Calculated properties

SiO2 on Si(110), Si atom (bonded to 3 Si at 2.35 to 2.39 Å and 1 As at 2.45 Å; bonded to the added As; 0.9 Å into the Si from the interface) at a Si dangling bond (backed by two O and one Si) with As in place of the Si (charge 0; 1.5 Å into the amorphous SiO2 from the interface) in a stack | r²SCAN ΔSCF on HSE06 geometries (remark: atoms' shifts narrowly missed their lab check; one small model of the interface; the frozen core made Si's shifts 12% too large in test molecules) | ΔEB(Si 2p) referenced to the mean EB inside the Si without the defect: -0.08 eV